[r2SCAN+D3(BJ)] WVTiTaS₈ (space group P2/m, No. 10): ρ = 5.366 g cm⁻³, average nearest-neighbor distance ⟨d_NN⟩ = 2.409 angstrom, unit-cell edge length a = 5.777 angstrom, unit-cell parameter b = 3.324 angstrom, cell length c = 11.60 angstrom, angle between the a and c axes of the conventional cell = 90.15 degrees
[DFT-r2SCAN] CrC₂ (chromium carbide) (space group P6/mmm, No. 191) (remark: not the ground state): E_f = 0.89 eV per atom
[DFT-r2SCAN] BaRhSi (barium rhodium silicide) (space group P2₁3, No. 198): unit-cell edge length a = 6.641 angstrom, ρ = 6.085 g cm⁻³, average nearest-neighbor distance ⟨d_NN⟩ = 2.574 angstrom
[B1WC] GeC₂O₄ (space group C2/c, No. 15): calculated E_gap = 3.93 eV